Simulation summary

According to r2SCAN+D3(BJ), C14H12O8S4 in P-1 has a m_h* (harmonic average over directions) of 2.168 mₑ. At the DFT (r2SCAN) level, Mn2Nb4O13Rb2 in C2/m shows a maximum site-projected spin moment of 4.510 μ_B.